Simulation summary

According to DFT (LDA), AlGa2Se3 (P-1) (remark: doubtful) has a me* of 0.13 m_0.
According to DFT-HSE06, CsRbK2Pt2Te4 (C2) (remark: doubtful) has a me* of 0.43 m_0.
According to rVV10, a sheet of Hf2SnS6 (P-31m) (2 layers) has a me* of 0.40 m_0.
At the rMS-RPBEl level, InAl₄PAs₄ (Cm, #8) (remark: doubtful) shows a me* of 0.34 m_0.
At the MS2 level, SrCaPd₂O₆ (Amm2, #38) (remark: doubtful) shows a me* of 1.20 m_0.
At the DFT-r2SCAN level, K2HfH4F2 (Amm2) shows a me* of 1.75 m_0.
At the rev-vdW-DF2 level, a freestanding sheet of SbSe₂ (C2/m, #12) (2 layers) shows a me* of 0.30 m_0.
At the HSE06+D3(BJ) level, a freestanding sheet of WSSe (Pm, #6) (4 layers) shows a me* of 0.43 m_0.